Calculated properties

* alpha-quartz SiO2 (P3_221), C-for-Si substitution complexed with a F-for-O substitution, charge +1, atom: F with 1 Si at 1.60 Å, part of the defect: r2SCAN ΔSCF (remark: such values missed their lab check, which had only other elements) core-level F 1s binding-energy shift (relative to F on O's site at charge +1) -2.79 eV, initial-state part of the F 1s shift (relative to F on O's site at charge +1) -3.01 eV, final-state (screening) part of the F 1s shift (relative to F on O's site at charge +1) 0.22 eV
* α-GaN, F-for-N substitution complexed with interstitial F, charge +1, atom: F with 2 Ga at 1.92 to 1.93 Å and 1 F at 2.13 Å, part of the defect: PBEsol ΔSCF on r2SCAN geometries (remark: such values missed their lab check, which had only other elements) core-level F 1s binding-energy shift (relative to F on N's site at charge +2) -1.33 eV
* monoclinic HfO2(-111) hydroxylated to 2.3 bridged and 2.3 terminal OH groups/nm², F atom (bonded to B, and to Hf of the surface; one of 2 alike) of intact adsorbed BF3, surface coverage 0.76 nm⁻²: HSE06 ΔSCF on r2SCAN+rVV10 geometries (remark: not checked against measurements) core-level F 1s binding-energy shift (relative to F bonded to B in gaseous BF3) -3.25 eV
* clean Ir(111), F atom (bonded to Mo; F-Mo 1.86 Å) of intact adsorbed MoF6, surface coverage 0.98 nm⁻²: RPBE ΔSCF on r2SCAN+rVV10 geometries (remark: not checked against measurements; partly dissociated, with a bond stretched by over 18%; a charge-transfer final state, so the main line may lie higher) core-level F 1s binding-energy shift (relative to F bonded to Mo in gaseous MoF6, after adding the adsorbate-free surface's work function) -4.66 eV
* clean Ru(0001), F atom (bonded to 3 Ru of the surface; one of 3 alike) of the adsorbed product of the step WF4* → WF3* + F* (earlier: WF6 dissociates at its bond to F, then the fragment gives F to the face), surface coverage 0.99 nm⁻²: PBEsol ΔSCF on r2SCAN+rVV10 geometries (remark: not checked against measurements; the product may have lower forms) core-level F 1s binding-energy shift (relative to F bonded to W in gaseous WF6, after adding the adsorbate-free surface's work function) -4.86 eV
* NH2- and NH-covered beta-phase Si3N4(0001) (6.0 and 6.0 per nm², respectively), F atom (bonded to Cl; accepting an H bond from N; one of 3 alike) of intact adsorbed ClF3, surface coverage 0.67 nm⁻²: r2SCAN ΔSCF on r2SCAN+rVV10 geometries (remark: not checked against measurements; at best metastable, as a reacted form is lower; less sure, as electrons probably drifted into a level that the hole pulls down) core-level F 1s binding-energy shift (relative to F bonded to Cl in gaseous ClF3, 1.61 Å from its heavy neighbour) -6.76 eV, final-state (screening) part of the F 1s shift (relative to F bonded to Cl in gaseous ClF3, 1.61 Å from its heavy neighbour) -2.14 eV
* diamond-cubic Ge (Fd-3m), P on Ge's site next to interstitial F, at the measured lattice, charge 0, atom: F with 4 Ge at 2.06 to 2.52 Å, part of the defect: r2SCAN ΔSCF (remark: such values missed their lab check, which had only other elements; one k-point can split like atoms by about 0.3 eV) core-level F 1s binding-energy shift (relative to interstitial F at charge -1) 0.82 eV, initial-state part of the F 1s shift (relative to interstitial F at charge -1) 0.73 eV, final-state (screening) part of the F 1s shift (relative to interstitial F at charge -1) 0.09 eV
* CaF2 (Fm-3m), vacancy of F next to interstitial H, charge 0, atom: F with 4 Ca at 2.35 to 2.36 Å, 2.7 Å from the defect: PBEsol ΔSCF on r2SCAN geometries (remark: such values missed their lab check, which had only other elements; the H fills the vacancy) core-level F 1s binding-energy shift (relative to the perfect crystal) -0.03 eV